DFT results

According to r2SCAN+rVV10, against HSE06's band edges, a Cl substitutional on S (Cl_S) in silver titanium tin sulfide (Ag12Ti5SnS18) in P1 has a dopant donor level below the conduction-band bottom of 0.14 eV and a defect's deepest level, from the nearer band edge of 0.14 eV.
According to a hydrogen-like model (on r2SCAN's band mass), a F substitutional on O (F_O) in rubidium barium oxide (Rb2BaO2) in P2_12_12_1 (remark: a hydrogen-like estimate) has a dopant donor level below the conduction-band bottom of 0.04 eV and a defect's deepest level, from the nearer band edge of 0.04 eV.
At the a hydrogen-like model (on r2SCAN+rVV10's band mass) level, an O substitutional on N (O_N) in zinc indium tin nitride (Zn5In2Sn5N12) in Cm (remark: a hydrogen-like estimate) shows a dopant donor level below the conduction-band bottom of 0.01 eV and a defect's deepest level, from the nearer band edge of 0.01 eV.
At the a hydrogen-like model (on r2SCAN+rVV10's band mass) level, a S substitutional on P (S_P) in ZnSnP2 (zinc tin phosphide) in P31m (remark: a hydrogen-like estimate) shows a dopant donor level below the conduction-band bottom of 0.01 eV and a defect's deepest level, from the nearer band edge of 0.01 eV.
According to a hydrogen-like model (on r2SCAN+rVV10's band mass), an O substitutional on N (O_N) in zinc indium tin nitride (ZnIn2SnN4) in I-4 (remark: a hydrogen-like estimate) has a dopant donor level below the conduction-band bottom of 0.00 eV and a defect's deepest level, from the nearer band edge of 0.00 eV.
At the r2SCAN, against HSE06's band edges level, a Cd substitutional on Ag (Cd_Ag) in sodium silver chloride (NaAgCl2) in R-3m shows a dopant donor level below the conduction-band bottom of 1.22 eV and a defect's deepest level, from the nearer band edge of 1.22 eV.
At the a hydrogen-like model (on r2SCAN+rVV10's band mass) level, an O substitutional on N (O_N) in zinc indium tin nitride (Zn2In3Sn2N7) in P3 (remark: a hydrogen-like estimate) shows a dopant donor level below the conduction-band bottom of 0.01 eV and a defect's deepest level, from the nearer band edge of 0.01 eV.
According to a hydrogen-like model (on r2SCAN+rVV10's band mass), a F substitutional on O (F_O) in ordered Cd0.75Zn0.25O in Pmn2_1 (remark: a hydrogen-like estimate) has a dopant donor level below the conduction-band bottom of 0.01 eV and a defect's deepest level, from the nearer band edge of 0.01 eV.
According to a hydrogen-like model (on r2SCAN+rVV10's band mass), a Br substitutional on Se (Br_Se) in ordered Hg0.5Cd0.25Zn0.25Se in I-4 (remark: a hydrogen-like estimate) has a dopant donor level below the conduction-band bottom of 0.00 eV and a defect's deepest level, from the nearer band edge of 0.00 eV.
At the a hydrogen-like model (on r2SCAN+rVV10's band mass) level, a N substitutional on C (N_C) in strontium carbide (Sr2C3) in C2/m (remark: a hydrogen-like estimate) shows a dopant donor level below the conduction-band bottom of 0.02 eV and a defect's deepest level, from the nearer band edge of 0.02 eV.